Simulation summary

compound	space group	theory	enthalpy of formation [eV atom⁻¹]
orthorhombic AlB5P6	Amm2, No. 38	PBE+D3(BJ)	0.15
orthorhombic SrRu2Mn2O9	Cmcm, No. 63	PBE+U	-1.84